orthorhombic BeZnTe₂ [Pmn2₁, #31] (+2.4% uniaxial strain along [001]) was studied in r²SCAN, where its longest distance from Be to its first shell of neighbours equals 2.501 Å and its mean transverse strain equals -0.727 %.
orthorhombic BeHg₃S₂Se₂ [Fmm2, #42] (-2% biaxial strain in the (001) plane) was studied in HSE06, where its longest distance from Be to its first shell of neighbours equals 2.260 Å and its strain normal to the (001) plane equals 2.540 %.
Within r²SCAN, BeCdGeS3O [P1] (-2% biaxial strain in the (010) plane) is found to have a longest distance from Be to its first shell of neighbours of 1.567 Å and a strain normal to the (010) plane of 1.635 %.